Calculated properties

| formula | space group | case | theory | remark | result | experimental value |
|---|---|---|---|---|---|---|
| ordered Sn0.8Ge0.2Se | I4 | - | r2SCAN+rVV10 | - | calculated widest band gap in the vicinity of the Fermi level 0.457 eV; calculated highest occupied to lowest unoccupied eigenvalue gap 0.457 eV | - |
| ordered ReS0.5Te1.5 | P-1 | nanosheet, 2 layers | r2SCAN+D3(BJ) | - | calculated electronic band gap 0.90 eV | - |
| YSeF | P4/nmm | neutral selenium vacancy, 24-atom cell | r²SCAN | doubtful: the result may have an error that comes from the set-up or the analysis | average outward movement of the atoms coordinating the defect site -0.034 angstrom | - |
| B2 NiAl | Pm-3m | W substituting for Ni, 1 in 16 | optB88-vdW | doubtful: it includes the strain energy of another functional's geometry | substitutional energy 2.34 eV | - |
| In2ScPd3 | P4/mmm | - | r²SCAN | - | DOS within ~0.4 eV of EF 0.423 states/eV per atom | - |
| 1T-PtS2 | P-3m1 | Sc substituting for Pt, 1 in 9 | LDA (VWN) | - | calculated widest band gap in the vicinity of the Fermi level 0.452 eV; calculated highest occupied to lowest unoccupied eigenvalue gap 0.000 eV | undoped PtS2 (P-3m1): band gap 0.95 eV (layer-type structure) |
| FeNi7 | I4/mmm | neutral nickel vacancy (next to 12 Ni), 32-atom cell | PBEsol | doubtful: the average over energy may be far from the value at the Fermi level itself, and can even change the other way | spin polarization near the Fermi level -58.48 % | - |
| Zr2ZnSi | Amm2 | (010)-oriented surface, 5.7 Å film | rev-vdW-DF2 | - | electron work function 4.07 eV | - |